{"compound": "low-density amorphous InGaZnO4 (5.53 g/cm³)", "system": "O atom (bonded to 1 In, 1 Ga and 2 Zn at 1.84 to 2.15 Å), quenched structure 3, no defects", "method": "LAK on r²SCAN geometries", "remark": "such values missed their lab check; a learned potential made the glass; the sign means little, as η is near 1", "¹⁷O quadrupole coupling constant (C_Q) [MHz]": 2.55}